Simulation summary

| Crystal | Symmetry | Case | Functional | Remark | Result |
|---|---|---|---|---|---|
| the fcc Rh(111) / 1 atomic plane of bcc Mo(110) / fcc Rh(111) junction | - | listed from the bottom up, matched at 6:5:6 surface cells, strained by up to 3%, each crystal's close-packed rows turned from the last one's by 19° then 19°, the two leads twinned | r2SCAN + Landauer transport | this method missed its lab check on sharp joins of pure metals; an idealized interface; a layer is distorted or partly rebuilt; it has moments that may be an artifact | RA product 0.832 fΩ m²; mean electron reflectivity 65.1 %; conductance per area from the Landauer formula 0.7821 ×10¹⁵ S/m² |
| non-crystalline In–Ga–Zn oxide with [In]:[Ga]:[Zn] = 4:2:3 | - | Ga atom (bonded to 4 O at 1.84 to 1.96 Å), defect-free quenched configuration #5 | HSE06 on r2SCAN geometries | such values missed their lab check; a learned potential made the glass | ⁷¹Ga quadrupole coupling constant (C_Q) 14.8 MHz |
| gaseous GeMeI3 | - | name: triiodo(methyl)germane | ωB97M-V without VV10//ωB97X-D3(BJ) | not checked against measurements | rotationally averaged electronic polarisability in the static limit 22.4 Å^3 |
| gaseous MoCl3I | - | - | r2SCAN-D4//ωB97X-D3(BJ) | the singlet is spin-contaminated, so the true gap may be twice this | singlet–triplet splitting E(S) − E(T) 41.2 kJ/mol |
| freestanding ZnO thin film with (11-20) orientation and 10 cation layers derived from the wurtzite structure (P63mc) | - | after adsorption of 1 HF per 29 Å² on each of the two surfaces | r2SCAN+rVV10 | not checked against measurements; sensitive to the arrangement of H; the k-mesh can miss a band edge | electron affinity from the bulk CBM, averaged over both surfaces 5.94 eV |
| Si(100)-(2×1), with one Cl on each dimer atom | - | surface Cl atom (bonded to C of the adsorbate; 0.7 Å below the adsorbate-free surface's top heavy atom) beside reacted 3-hexyne (turned into C6H10Cl (with Cl from the slab, on Si)), coverage 0.85 per nm² | r2SCAN on r2SCAN+rVV10 geometries | other products may be lower | ground-state Bader charge of Cl -0.31 e; Bader charge on Cl in the core-hole state, including the charge of the hole 0.15 e |
| Si dangling bond backed by two C and one N near the nitrided SiO$_{2}$/4H-SiC(11-20) interface | - | 0.6 Å into the 4H-SiC from interface 1, total charge 0, reaction: Si• + H2O → Si-OH + H | RPBE | one path at one site in one model; an end point may not be fully relaxed; more than one step, with one saddle converged; not checked against measurements | barrier for the forward reaction 0.89 eV |
| reaction Ti(N(CH3)2)2CpN* → Ti(N(CH3)2)CpN* + N(CH3)2* on N/Ti-terminated TiN(100) | - | - | r2SCAN+rVV10//rev-vdW-DF2 | the same calculation in rev-vdW-DF2 missed its lab check; the saddle has no imaginary mode on a rigid slab; the barrier may be too low, as DFT didn't follow the whole path | transition-state energy relative to the adsorbed reactant 0.48 eV |
| hafnium silicate (HfSiO$_{4}$) | No. 141 | pair made of a H interstitial and a missing O atom ($\mathrm{H_{i}}$–$\mathrm{v_{O}}$), charge -2, spin 1/2, about C1 symmetry, nucleus: O with 1 Si at 1.62 Å and 2 Hf at 2.17 to 2.19 Å, 3.7 Å from the atom with the most spin | r2SCAN on HSE06 geometries | - | C$_{Q}$(¹⁷O) -2.71 MHz; spin density integrated over the atom's Voronoi cell 0.043 electrons |
| isolated neutral Mg–Rb atom pair | - | b = 0 trajectory on the lowest electronic state found, as a function of relative translational energy | scalar-relativistic PBE0 | not checked against measurements | closest-approach distance at 1 eV 2.715 angstrom; closest-approach distance at 3 eV 2.213 angstrom; closest-approach distance at 10 eV 1.700 angstrom; closest-approach distance at 30 eV 1.343 angstrom; closest-approach distance at 100 eV 0.984 angstrom; closest-approach distance at 300 eV 0.714 angstrom |
| the reaction Ir(Cp)* + H* → Ir* + CpH* on Si-terminated IrSi(011) (axes b < a < c) | - | - | harmonic transition-state theory on r2SCAN+rVV10//rev-vdW-DF2 | the same calculation in rev-vdW-DF2 missed its lab check on barriers; only an estimate, as no saddle converged | log10 of the forward rate constant in s⁻¹ at 200 °C, per site at unit coverages -18.3; log10 of the forward rate constant in s⁻¹ at 300 °C, per site at unit coverages -13.1; log10 of the forward rate constant in s⁻¹ at 400 °C, per site at unit coverages -9.5; log10 of the site-normalized backward rate constant in s⁻¹ at unit coverages, 300 °C 0.5 |
| Er-doped, O-deficient tetragonal HfO$_{2}$ (P42/nmc) with Er on 12.5% of cation sites and compensating vacancies on 3.12% of O sites | - | σ = 0, single SQS configuration, Hf$_{28}$Er$_{4}$O$_{62}$ | DFT-LDA | the same calculation in r2SCAN+rVV10 missed its lab check; the tetragonal cell is distorted, and is tetragonal only on average | relative energy with respect to the ferroelectric Pca2_1 phase -18.1 meV per formula unit |
| rutile cell of 12 TiO$_{2}$ formula units with 1 Ti replaced with Pb and 1 O atom removed | - | cell relaxed to zero stress, most favorable configuration found, in space group Pm | r2SCAN+rVV10 | not checked against measurements; the rutile cell is partly reconstructed; the rutile cell can't hold a distortion that may lower it | effective coordination number (ECN) of lead 4.4; maximum atomic displacement of Pb relative to its ideal position 1.04 angstrom; maximum atomic displacement of O relative to its ideal position 0.19 angstrom |
| gaseous [Hf(NCO)4]2 | - | - | PBE0-D3(BJ) | - | dipole moment 0.05 D; energy of the highest-lying occupied molecular orbital -9.01 eV; theoretical frontier orbital energy gap 6.29 eV; E$_{ZPE}$ 283.9 kJ/mol; standard-state entropy at 298 K 841 J/(mol K); strongest IR band position (harmonic) 2339 1/cm |
| T-phase (P42/nmc) ZrO$_{2}$ (110) film with 6 layers of metal ions and vacuum on both sides | - | planes indexed using lattice constants 3.6, 3.6, 5.2 Å, after adsorption of 4 H$_{2}$O on each face of the 26 Å² cell | one-shot HSE06 on r2SCAN+rVV10 orbitals and geometries | the same calculation in r2SCAN+rVV10 missed its lab check | surface energy (mean of both faces, relative to the crystal and free H2O at 0 K) -0.76 J m⁻²; total-energy change on adsorption per H$_{2}$O added to the pristine slab (negative if stabilizing) -1.048 eV |
| α-quartz SiO2 | P3221 | Sb on Si's site, in its lowest form at each charge | r2SCAN meta-GGA | not checked against measurements | lowest principal value of the force dipole tensor at defect charge q = -1, Fermi level at the top of the valence band (positive when it dilates the crystal) 0.6 eV; middle eigenvalue of the elastic dipole tensor, charge state -1, E$_{F}$ at the valence band maximum (positive for lattice expansion) 2.9 eV; most positive principal value of the elastic dipole tensor for charge state -1, Fermi level pinned at the VBM (positive for an expansive defect) 18.8 eV |
| amorphous InGaZnO$_{4}$ with a low mass density of 5.24 g cm⁻³ | - | H atom (of a hydroxyl; nearest O at 0.986 and 1.92 Å; its O has Zn at 2.12 Å (which has 4 O), In at 2.29 Å (5 O), In at 2.60 Å (6 O)) at interstitial H (charge +1; as a hydroxyl; nearest metals Zn at 2.6 Å, Zn at 2.6 Å, In at 2.8 Å, In at 2.9 Å and Ga at 3.2 Å) | HSE06 on r2SCAN geometries | such values missed their lab check, which had only other elements; a learned potential made the glass | ²H QCC (C_Q) 0.238 MHz; quadrupole asymmetry parameter η 0.02 |
| LuPt | No. 62 | structure optimized with r2SCAN, axes chosen so that a > c > b | LAK | - | ⟨v$_{F}$⟩ 5.71 ×10⁵ m/s |
| tantalum nitride (TaN) | No. 187 | isolated 1.01 nm thick (0001) slab, 7-atomic-layer slab with two Ta-terminated surfaces | PBEsol on rescaled r2SCAN geometries | this method missed its lab check on elements' work functions | workfunction ϕ 5.15 eV |
| 4H-silicon carbide | - | Ni incorporated on the Si sublattice (NiSi), 4H polytype, charge -2, spin 1, on the hexagonal site of Si, about C3v symmetry, nucleus: Ni with 4 C at 2.01 to 2.03 Å, part of the defect and with the most spin | PBEsol on HSE06 geometries | transition-metal guests' couplings missed their lab check; the orbital term is left out, and may be large | ⁶¹Ni anisotropic hyperfine interaction constant b (A$_{∥}$ = a + 2b) 18.9 MHz |
| alpha-Al2O3 | R-3c | Ge on Al's site next to a vacancy of Al, charge -1, spin 1/2, about C1 symmetry | r2SCAN on HSE06 geometries | - | net unpaired spin on all aluminum atoms combined -0.02 electrons; net unpaired spin on all germanium atoms combined 0.00 electrons; net unpaired spin on all oxygen atoms combined 1.02 electrons |
| zinc-blende SiGe | - | pair made of a missing Si atom and C incorporated on the Si sublattice (VSi–CSi), an ordered alloy, charge -1, spin 1/2, about Cs symmetry, nucleus: Ge with 3 Si at 2.41 to 2.44 Å, with the most spin, mean of 2 alike | HSE06 hybrid DFT | the ground state is unsure; may be spin-contaminated; the isotropic part lacks core polarization | ⁷³Ge principal hyperfine coupling constant of smallest magnitude -144 MHz; principal HFCC A(⁷³Ge), intermediate in magnitude -145 MHz; ⁷³Ge principal hyperfine coupling constant (largest in magnitude) -185 MHz |
| orthorhombic Pca2₁ HfO$_{2}$ | - | (011) film, -2% biaxial strain, single domain, axis 1 = long axis, axis 3 ∥ P (fluorite reference) | DFT (PBEsol) | not checked against measurements | piezoelectric coefficient e$_{33}$ -1.37 C/m²; piezoelectric coefficient e$_{31}$ -0.96 C/m²; piezoelectric coefficient e$_{32}$ -1.23 C/m²; piezoelectric coefficient e$_{15}$ -0.03 C/m²; piezoelectric coefficient e$_{24}$ 0.84 C/m² |
| CH$_{3}$C(O)$_{2}$N* → CH$_{3}$C(O)N* + O* on Cu(111) | - | - | optB88-vdW//rev-vdW-DF2 | the same calculation in rev-vdW-DF2 missed its lab check | transition-state energy relative to the adsorbed reactant 0.08 eV |
| gaseous GaMe2(NiPr2)⁻ | - | doublet, anion of: (diisopropylamido)dimethylgallium | ωB97X-D3(BJ) | the ion is at best metastable | Ga Hirshfeld charge 0.10 e; Hirshfeld partial charge on each Me ligand -0.32 e; Hirshfeld charge on the diisopropylamido ligand -0.46 e; Ga Hirshfeld spin population 0.66; Hirshfeld fragment spin population per methyl ligand 0.1; Hirshfeld spin population on the diisopropylamido ligand 0.15 |
| molybdenum tetraphosphide (MoP$_{4}$) | No. 15 | - | RPBE//rev-vdW-DF2 | not checked against measurements | harmonic Gibbs free energy of formation at 200 °C from solid Mo and black phosphorus -0.316 eV per atom; harmonic Gibbs free energy of formation at 300 °C from solid Mo and black phosphorus -0.311 eV per atom; harmonic Gibbs free energy of formation at 400 °C from solid Mo and black phosphorus -0.305 eV per atom |
| slab model of the orthorhombic Pca21 Hf$_{0.5}$Zr$_{0.5}$O$_{2}$ (110) surface (free-standing, 8 cation layers) | - | polar axis c, Hf and Zr in alternate planes, with 1 × (3 O replaced by 2 N) on each face per 37 Å² cell | r2SCAN+rVV10 | not checked against measurements | mean bond length of N bound to 4 cations (inside the film) 2.16 Å; mean Bader charge of N bound to 4 cations (inside the film) -1.67 e |
| dissociation of GeHF$_{2}$ into GeF$_{2}$ and H in the gas phase | - | - | B2GP-PLYP-D3(BJ)//ωB97X-D3(BJ) | not checked against measurements | bond dissociation energy at 0 K 0.97 eV |
| RuTi | No. 221 | - | r2SCAN meta-GGA | - | clamped-ion bulk modulus under uniform strain 229 GPa |
| hexagonal La2O3 | P-3m1 | vacancy of O, on the O site with 6 La neighbours at a mean 2.73 Å, net spin 0 μB at charge 0 and 1 μB at charge -1 | r2SCAN meta-GGA | one charge is never the lowest (negative U); one charge would lose its carrier to a band; such values missed their lab check | Franck–Condon relaxation energy in charge state 0 after a vertical transition from charge state -1 0.84 eV; HR factor, q = 0, starting at the q = -1 geometry 23; effective phonon energy ħΩ in charge state 0, along the 0/-1 configuration coordinate 29 meV; effective phonon energy ħΩ in charge state -1, along the 0/-1 configuration coordinate 24 meV |
| 4H-SiC (P63mc) with P on 6.25% of the Si sites (3.0×10²¹ cm⁻³) | - | periodic array of neutral dopants, site beside 4 C (quasi-cubic), at the undoped r2SCAN lattice, site symmetry 3m, no spin-orbit coupling | TASK on r2SCAN geometries | not checked against measurements; another form is close in energy, and other methods may prefer it | energy of the lowest split conduction-band-edge level in the doped crystal relative to the undoped edge -0.291 eV; unfolded spectral weight of the lowest component of the split conduction band minimum 30 %; dopant-induced shift of the second-lowest CBM sublevel -0.183 eV; spectral weight of the second-lowest level formed by splitting of the conduction band edge E$_{c}$ 51 %; ΔE on doping (3rd-lowest sublevel of the split CB edge) 0.123 eV; spectral weight of the third-lowest level into which the conduction band edge splits 15 % |
| the reaction Pt(acac)* + H* → Pt* + Hacac* on Si-terminated PtSi(011) (axes b < a < c) | - | Hacac: acetylacetone (enol), acac: acetylacetonate | harmonic transition-state theory on optB88-vdW//rev-vdW-DF2 | the same calculation in rev-vdW-DF2 missed its lab check on barriers; the barrier may be far too high, as the path may not begin at the reactant's lowest pose | log10 of the forward rate constant in s⁻¹ at 200 °C, per site at unit coverages -6.2; log10 of the forward rate constant in s⁻¹ at 300 °C, per site at unit coverages -2.5; log10 of the forward rate constant in s⁻¹ at 400 °C, per site at unit coverages 0.1; log10 of the site-normalized backward rate constant in s⁻¹ at unit coverages, 300 °C 6.8 |